Simulation summary

r2SCAN+U run on NiRhF6 [R-3] finished: ΔV/V_0 on Li insertion = 6.5 %, average Li intercalation voltage = 4.80 V, average binding energy of interstitial Li = 4.80 eV/atom, number of Li atoms inserted per formula unit = 1, energy above the convex hull of competing phases when fully loaded with lithium = 45 meV/atom